DFT results

r2SCAN predicts that ScTaC2 in R-3m has a formation energy of -0.83 eV per atom.

vdW-DF3-opt2 gives Zr$_{4}$AsSBr$_{4}$ in P$\bar{3}$m1 a calculated band gap of 0.00 eV.

r2SCAN predicts that NaNbN2 in P21/c has a magnetic moment of 0.00 μB per atom.

HSE06 predicts that KClF$_{4}$ in I4/mcm has a calculated band gap of 5.77 eV.

r2SCAN predicts that GaLiRb$_{2}$F$_{6}$ in Fm$\bar{3}$m has a static dielectric constant of 8.9.

HSE06 predicts that In$_{2}$TeSe in R3m has a calculated band gap of 0.93 eV.

r2SCAN+D4 predicts that HfSeS$_{2}$ in Pm has an electron effective mass of 0.39 electron masses.

r2SCAN gives InPdCa in Pnma a width of the hyperbolic range of photon energy of 0.00 eV, a chroma C* of 2, a lightness L* of 79, a redness a* of 2, a yellowness b* of 0.00 and a least plasma energy over polarisations of 3.71 eV.

r2SCAN predicts that In$_{2}$Cu in Fm$\bar{3}$m has a formation energy of -0.08 eV per atom.

HSE06 gives Cu$_{3}$Y$_{6}$I$_{25}$ in Cm a calculated band gap of 1.46 eV.

r2SCAN gives Cs$_{3}$TaO$_{8}$ in I$\bar{4}$2m an electronic permittivity of 2.76, a lowest optical vibration at Γ of 40 cm⁻¹ and a highest vibration at Γ, with the longitudinal shift of 898 cm⁻¹.

r2SCAN predicts that Rh$_{4}$CeB$_{4}$ in P4$_{2}$/nmc has a density of 9.30 g/cm³, an energy above competing phases of 53 meV/atom, a cohesive energy of 6.21 eV/atom and a states at Fermi level of 0.51 per eV per atom.

anisotropic Eliashberg theory in PBEsol gives AgSrH$_{3}$ in Pm$\bar{3}$m a superconducting temperature by anisotropic Eliashberg theory of 0.0 K.

r2SCAN predicts that LiSc2NiC4 in Immm has a formation energy of -0.30 eV per atom.

HSE06 gives KTa4O8F5 in C2221 a calculated band gap of 5.44 eV.

anisotropic Eliashberg theory in r2SCAN gives Pd$_{2}$ThGe$_{2}$ in P4/nmm a superconducting temperature by anisotropic Eliashberg theory in r2SCAN of 0.6 K.